At the r2SCAN meta-GGA level, a Zn atom (with a share of the trapped electrons; neighbours O at 1.94 and 2.06 Å; nearest metal Zn at 2.43 Å; 2.04 Å from the defect) at interstitial H (charge -1; as a hydroxyl; nearest metals Zn at 2.0 Å, Zn at 2.3 Å, Zn at 2.5 Å, Zn at 2.5 Å and Zn at 2.8 Å) in amorphous In-Zn oxide (In:Zn = 1:5) (remark: not checked against measurements; a learned potential made the glass; it may ionize in a larger cell; metals trap two of the electrons, and in HSE06 such forms are almost never as stable as charge +1; without the cell's charged background, about 0.2 eV higher per unit of positive charge; with the core hole its sign may differ) shows a ΔEB(Zn 1s, initial state) with respect to the pristine-film Zn average of 1.29 eV and a defect-induced initial-state shift in the Zn 1s binding energy of the same atom of 0.80 eV.

At the r2SCAN meta-GGA level, a Zn atom (bonded to 4 O; 3.96 Å from the defect) at an O vacancy holding one H (charge +1; as H on metal; the missing O was bonded to 2 Ga and 2 Zn; nearest metals Ga at 1.8 Å, Ga at 2.1 Å, Zn at 2.4 Å, Zn at 2.4 Å and Zn at 3.5 Å) in a-Ga-Zn-O (cation ratio Ga:Zn = 1:1) (remark: not checked against measurements; a learned potential made the glass; without the cell's charged background, about 0.2 eV higher per unit of positive charge; with the core hole its sign may differ) shows a ΔEB(Zn 1s, initial state) with respect to the pristine-film Zn average of -0.46 eV and a defect-induced initial-state shift in the Zn 1s binding energy of the same atom of -0.13 eV.

According to r2SCAN meta-GGA, a Zn atom (bonded to 4 O and 1 H; to 4 O without the defect; 1.74 Å from the defect) at an O vacancy holding two H (charge +2; as one H on metal and a hydroxyl; the missing O was bonded to 3 In and 1 Zn; nearest metals Zn at 1.7 Å, In at 2.0 Å, In at 2.6 Å, In at 3.0 Å and In at 3.6 Å) in a-In-Zn-O (cation ratio In:Zn = 1:3) (remark: not checked against measurements; a learned potential made the glass; without the cell's charged background, about 0.2 eV higher per unit of positive charge; with the core hole its sign may differ) has a ΔEB(Zn 1s, initial state) with respect to the pristine-film Zn average of 0.49 eV and a defect-induced initial-state shift in the Zn 1s binding energy of the same atom of 0.29 eV.

At the r2SCAN meta-GGA level, a Zn atom (bonded to 4 O; 2.55 Å from the defect) at interstitial H (charge +1; as a hydroxyl; nearest metals Zn at 2.5 Å, Zn at 2.5 Å, Zn at 2.6 Å, Zn at 2.8 Å and Zn at 2.9 Å) in a-Ga-Zn-O (cation ratio Ga:Zn = 1:5) (remark: not checked against measurements; a learned potential made the glass; includes a lasting rearrangement of the glass; without the cell's charged background, about 0.2 eV higher per unit of positive charge; with the core hole its sign may differ) shows a ΔEB(Zn 1s, initial state) with respect to the pristine-film Zn average of 0.08 eV and a defect-induced initial-state shift in the Zn 1s binding energy of the same atom of 0.04 eV.